First-principles data

Formula	Symmetry	Method	Mean atomic volume [Å³/atom]
Sc2SiO2	I4/mmm	HSE06	15.7
MgHgSn2As2P2	C2	r²SCAN	26.6